orthorhombic Ca<sub>2</sub>Mg<sub>2</sub>SeS<sub>3</sub> (#38) was studied in GGA-PBEsol, where its calculated energy gap equals 2.50 eV.
Within HSE06, tetragonal NaCuGaBO<sub>4</sub> (#82) (at the lattice parameters of CuAgGaBO<sub>4</sub>) is found to have a calculated energy gap of 2.36 eV.
orthorhombic Cs<sub>2</sub>CaTeS (#46) was studied in HSE12, where its calculated energy gap equals 3.24 eV.
Within HSE06+D3, triclinic NO<sub>2</sub> (#2) (at a pressure of 8 GPa) is found to have a calculated energy gap of 3.71 eV.
CsLiCdSe2 (I-4m2) was studied in MN15-L, where its calculated energy gap equals 2.29 eV.
cubic PtIrSi (#216) was studied in LDA, where its calculated energy gap equals 0.00 eV.
rhombohedral CdScS<sub>2</sub> (#166) was studied in HSE06, where its calculated energy gap equals 0.00 eV.
Fe7Pd (Im-3m) was studied in HSEsol, where its calculated energy gap equals 0.00 eV.